Calculated properties

Task: estimate the hybrid DFT (HSE06) result for thortveitite-type As2Cd2O7 in C2/m, #12.
Answer: computed smallest direct gap 4.18 eV and computed SOC-corrected band gap 3.69 eV

Q: What does r2SCAN+rVV10 give for C8H12O3 in P-1, #2?
A: The valence-band separation Ev1 − Ev2 is 0.06 eV.

Task: estimate the r2SCAN+U+rVV10 shifted to the HSE06 gap result for FePtCl6·6H2O in P-1, #2.
Answer: long-wavelength limit of the optical refractive index n∞ 1.85, high-frequency relative permittivity 3.41, optical constant n at 589 nm 1.90, birefringence in the long-wavelength limit 0.014, Δn at 589 nm 0.014 and direct absorption edge (α = 1 μm⁻¹) 1.58 eV

Q: What does DFT (r2SCAN) give for ordered Mg0.5Zn0.5In7 in P4/mmm, #123?
A: The resistivity × MFP, worst axis is 11.1 ×10⁻¹⁶ Ω m².